1. gaseous RuBr(CO)3, name: bromotricarbonylruthenium: ωB97X-D3(BJ) lowest CO ligand spin population (Hirshfeld) 0.00, Hirshfeld spin pop. per CO ligand (max) 0.01
2. gaseous PtBr(CO)2, name: bromodicarbonylplatinum: ωB97X-D3(BJ) lowest CO ligand spin population (Hirshfeld) 0.10, Hirshfeld spin pop. per CO ligand (max) 0.11
3. gaseous Co(SiH3)(CO)3⁺, doublet, cation of: tricarbonyl(silyl)cobalt: ωB97X-D3(BJ) lowest CO ligand spin population (Hirshfeld) -0.03, Hirshfeld spin pop. per CO ligand (max) -0.01
4. gaseous RhCl(CO)3⁻, doublet, anion of: tricarbonylchlororhodium: ωB97X-D3(BJ) lowest CO ligand spin population (Hirshfeld) 0.13, Hirshfeld spin pop. per CO ligand (max) 0.21
5. gaseous Mo(cod)(CO)2⁺, doublet, cation of: dicarbonyl(1,5-cyclooctadiene)molybdenum: ωB97X-D3(BJ) lowest CO ligand spin population (Hirshfeld) 0.00, Hirshfeld spin pop. per CO ligand (max) 0.13
6. gaseous IrF(CO)2⁻, doublet, anion of: dicarbonylfluoroiridium: ωB97X-D3(BJ) lowest CO ligand spin population (Hirshfeld) 0.19, Hirshfeld spin pop. per CO ligand (max) 0.20
7. gaseous WCp(CO)2⁻, triplet, anion of: dicarbonyl(cyclopentadienyl)tungsten: ωB97X-D3(BJ) (remark: a ground state's spin is unsure) lowest CO ligand spin population (Hirshfeld) 0.21, Hirshfeld spin pop. per CO ligand (max) 0.41
8. gaseous RhF(CO)3⁺, doublet, cation of: tricarbonylfluororhodium: ωB97X-D3(BJ) lowest CO ligand spin population (Hirshfeld) 0.00, Hirshfeld spin pop. per CO ligand (max) 0.01
9. gaseous MnI(CO)5⁺, doublet, cation of: pentacarbonyliodomanganese: ωB97X-D3(BJ) lowest CO ligand spin population (Hirshfeld) -0.01, Hirshfeld spin pop. per CO ligand (max) 0.01
10. gaseous RuH(CO)3, name: tricarbonylhydridoruthenium: ωB97X-D3(BJ) lowest CO ligand spin population (Hirshfeld) 0.00, Hirshfeld spin pop. per CO ligand (max) 0.01
11. gaseous FeF(CO)4, name: tetracarbonylfluoroiron: ωB97X-D3(BJ) lowest CO ligand spin population (Hirshfeld) -0.02, Hirshfeld spin pop. per CO ligand (max) 0.02
12. gaseous W(C2Me2)(CO)4⁺, doublet, cation of: (2-butyne)tetracarbonyltungsten: ωB97X-D3(BJ) lowest CO ligand spin population (Hirshfeld) 0.04, Hirshfeld spin pop. per CO ligand (max) 0.18